Calculated properties

WO3 in P4/nmm / DFT-HSE06 / computed least direct gap: 1.76 eV / computed band gap with spin-orbit coupling: 1.73 eV / density: 6.94 g/cm³ / energy above competing phases: 8 meV/atom [expt.: WO3 (P21/c): smallest direct gap = 3.5 eV (direct optical gap, photoelectrochemical), band gap = 2.8 eV (n-type), density = 7.16 g/cm³ (crystalline, approximate)]
TiVSb₄ (titanium vanadium antimonide) in P2/m, (100) surface plane / DFT-r2SCAN / work function: 4.7 eV
Cs3CuSi2Te2S4 in C2/c / r2SCAN+rVV10 / magnetic moment: 0.0 μB/atom
L12 hafnium trialuminide in Pm3̄m / DFT-r2SCAN / volume: 17 Å³/atom
ScMoGe (scandium molybdenum germanide) in P4/nmm / DFT-r2SCAN / density: 6.69 g/cm³ / cohesive energy: 5.07 eV/atom / states at Fermi level: 0.732 per eV per atom
Ca₂CuMoO₆ (calcium copper molybdenum oxide) in P2₁/c / r2SCAN+U / density: 4.85 g/cm³ / energy above competing phases: 67 meV/atom
DyIn₃O₆ (dysprosium indium oxide) in Pcca / DFT-r2SCAN / density: 7.38 g/cm³ / energy above competing phases: 25 meV/atom
Y₄GaTe₃ (yttrium gallium telluride) in P2/c / DFT-PBEsol / volume: 28 Å³/atom